orthorhombic Mg2 O5 W1 in Cmcm, (100) slab, Mg2 O5 W1-terminated, with Mg2 O5 W1 beneath | r²SCAN | surface energy: 0.8 J/m2
hexagonal Ba3 N1 in P6_3/mcm, (21-30) slab, Ba-terminated, with Ba, Ba and 2 N beneath | r²SCAN+rVV10 | surface energy: 0.3 J/m2
monoclinic Ba2 O8 P2 Pd1 in C2/m, (11-1) slab, O-terminated, with P, O, O, O and Ba beneath | r²SCAN | surface energy: 0.8 J/m2
orthorhombic C1 Ta2 Zr1 in Cmmm, (010) slab, Ta-terminated, with ZrC beneath | r²SCAN | surface energy: 3.2 J/m2
orthorhombic N2 W1 Y1 in Pnma, (001) slab, N-terminated, with W beneath | r²SCAN | surface energy: 2.1 J/m2
tetragonal niobium tetratelluride in P4/ncc, (100) slab, terminated by 2 Te, with Te beneath | r²SCAN+rVV10 | surface energy: 0.3 J/m2
orthorhombic In9 Ni4 Y11 in Cmmm, (100) slab, terminated by half a plane of Y, with Y beneath | r²SCAN | surface energy: 1.2 J/m2
orthorhombic Ge2 Mg6 Si1 in Immm, (001) slab, Mg2Ge-terminated, with Mg2Si beneath | r²SCAN | surface energy: 0.9 J/m2
B2 YIn in Pm-3m, (110) surface, ending in YIn over YIn | r²SCAN | surface energy: 0.9 J/m2
monoclinic C2 O1 Ti3 in C2/m, (10-1) slab, C2 O1 Ti3-terminated, with C2 O1 Ti3 beneath | r²SCAN | surface energy: 1.7 J/m2
hexagonal Al1 Ce3 S7 Ti1 in P6_3, (10-10) slab, S-terminated, with S and Ce beneath | r²SCAN | surface energy: 0.8 J/m2
monoclinic C4 Hf1 Nb5 in C2/m, (001) slab, terminated by half a plane of Nb, with Nb and C beneath | r²SCAN | surface energy: 2.8 J/m2
triclinic Nd2(C2O4)3·6H2O in P-1, (01-1) slab, terminated by half a plane of C2H4, with O beneath | r²SCAN+rVV10 | surface energy: 0.8 J/m2
orthorhombic rubidium vanadyl phosphate in P2_12_12_1, (010) slab, O-terminated, with P, 2 O and O beneath | r²SCAN+U | surface energy: 0.6 J/m2
monoclinic Cu1 Se2 Y1 in C2/m, (001) slab, Se-terminated, with Y beneath | r²SCAN | surface energy: 0.3 J/m2
orthorhombic barium fluoroberyllate in Pnma, (210) slab, F-terminated, with F and BaBeF beneath | r²SCAN | surface energy: 0.4 J/m2
monoclinic F7 Sb2 in P2_1/m, (011) slab, terminated by 2 F, with F beneath | r²SCAN+rVV10 | surface energy: 0.4 J/m2
trigonal Ba1 Mg2 P2 in P-3m1, (10-10) slab, terminated by half a plane of Ba, with MgP beneath | r²SCAN+rVV10 | surface energy: 1.0 J/m2
rhombohedral As2 Cu4 Sr1 in R-3m, (10-14) slab, Cu-terminated, with Cu and SrAs2 beneath | r²SCAN | surface energy: 0.7 J/m2
triclinic O7 Pb4 Rb2 in P-1, (001) slab, terminated by 2 O, with Pb2O beneath | r²SCAN | surface energy: 0.6 J/m2
orthorhombic Ba1 S4 Tm2 in Pnma, (100) slab, Ba-terminated, with S beneath | r²SCAN+rVV10 | surface energy: 0.9 J/m2
trigonal Al2 Ca1 Ge2 in P-3m1, (10-10) slab, terminated by half a plane of Ca, with AlGe beneath | r²SCAN | surface energy: 1.0 J/m2
rhombohedral In3 O6 V1 in R-3, (21-34) slab, InO-terminated, with InO and O beneath | r²SCAN | surface energy: 1.1 J/m2
orthorhombic Ag1 Ba1 La1 Te3 in Cmcm, (011) slab, Ag-terminated, with Te beneath | r²SCAN+rVV10 | surface energy: 0.5 J/m2
Sr3Ag2 in R-3, (01-12) surface, ending in half a plane of Sr over Sr and Ag | r²SCAN | surface energy: 0.6 J/m2
triclinic La5 Mn1 O16 Os3 in P-1, (112) slab, terminated by half a plane of O, with O beneath | r²SCAN+U | surface energy: 1.2 J/m2
orthorhombic scandium(III) selenide in Fddd, (010) slab, Sc2Se3-terminated, with Sc2Se3 beneath | r²SCAN | surface energy: 0.5 J/m2
tetragonal ordered Sr0.8Ca0.2Te in I4/mmm, (112) slab, terminated by half a plane of CaTe, with SrTe beneath | r²SCAN+rVV10 | surface energy: 0.5 J/m2
TiVP in Pnma, (100) surface, ending in half a plane of P over V | r²SCAN | surface energy: 2.6 J/m2
monoclinic F18 P2 Sr1 Xe3 in C2/m, (001) slab, F-terminated, with F (out of Xe2F), F2P, F, F, 2 F, 2 Xe (out of Xe2F), 2 F, Sr and 2 F beneath | r²SCAN+rVV10 | surface energy: 0.2 J/m2
α-V5As3, (100) slab, V-terminated, with As beneath | r²SCAN | surface energy: 1.5 J/m2
orthorhombic Cu1 O2 Rb1 in Cmcm, (110) slab, Rb-terminated, with 2 O beneath | r²SCAN | surface energy: 0.2 J/m2